r2SCAN meta-GGA run on ScNbRu2Si2 in Pmn21 finished: D(E) averaged from about 0.4 eV below to about 0.4 eV above EF = 0.491 states/eV per atom
DFT (PBEsol) run on AsIn2N in R3m finished: D(E) averaged from about 0.4 eV below to about 0.4 eV above EF = 0.191 states/eV per atom
DFT (PBE) run on R8 Ge, biaxially strained by +1% in the (0001) plane finished: D(E) averaged from about 0.4 eV below to about 0.4 eV above EF = 0.177 states/eV per atom
optB88-vdW run on Ge4SiSn3 in P3m1 finished: D(E) averaged from about 0.4 eV below to about 0.4 eV above EF = 0.086 states/eV per atom